Calculated properties

## In$_{2}$O$_{3}$ with an amorphous structure, In atom (bonded to 4 O; to 5 O without the defect; 2.19 Å from the defect) at an O vacancy holding one H (charge -1; as H on metal; the missing O was bonded to 3 In; nearest metals In at 1.8 Å, In at 1.9 Å, In at 2.2 Å, In at 3.5 Å and In at 3.5 Å)
DFT (r2SCAN) results
remark: such values missed their lab check, which had only other elements; a learned potential made the glass; it may ionize in a larger cell; metals trap two of the electrons, and in HSE06 such forms are almost never as stable as charge +1
quadrupole coupling C_Q of ¹¹⁵In: -369 MHz
field-gradient asymmetry η: 0.68

## InGaZnO$_{4}$ in a low-density amorphous state at 5.24 g/cm³, In atom (bonded to 5 O; 3.47 Å from the defect) at an O vacancy holding two H (charge 0; as two H on metals; the missing O was bonded to 2 In and 1 Ga; nearest metals Ga at 1.8 Å, In at 2.3 Å, In at 2.4 Å, Ga at 3.2 Å and Ga at 3.4 Å)
DFT (r2SCAN) results
remark: such values missed their lab check, which had only other elements; a learned potential made the glass
quadrupole coupling C_Q of ¹¹⁵In: 187 MHz
field-gradient asymmetry η: 0.75

## amorphous In-Ga-Zn oxide (In:Ga:Zn = 3:1:1), In atom (bonded to 5 O at 2.03 to 2.30 Å), defect-free, quenched sample 4
DFT (r2SCAN) results
remark: such values missed their lab check, which had only other elements; a learned potential made the glass
quadrupole coupling C_Q of ¹¹⁵In: -200 MHz
field-gradient asymmetry η: 0.45

## amorphous In-Ga-Zn oxide (In:Ga:Zn = 4:2:3), In atom (bonded to 5 O; 3.49 Å from the defect) at interstitial H (charge -1; as a hydroxyl; nearest metals Zn at 2.5 Å, In at 2.5 Å, In at 2.5 Å, In at 2.7 Å and Zn at 2.9 Å)
LAK on r2SCAN geometries results
remark: such values missed their lab check, which had only other elements; a learned potential made the glass; it may ionize in a larger cell; metals trap two of the electrons, and in HSE06 such forms are almost never as stable as charge +1
quadrupole coupling C_Q of ¹¹⁵In: -237 MHz